Simulation summary

- Nb4CN in P21/m, (010) surface, 4.7 Å film: DFT (PBEsol) near-Fermi-level density of states (DOS, window half-width ≈ 0.2 eV) 0.878 states/eV per atom
- MgLiBi in F-43m, (110) surface, 11.4 Å film: r2SCAN meta-GGA (remark: doubtful) near-Fermi-level density of states (DOS, window half-width ≈ 0.2 eV) 0.057 states/eV per atom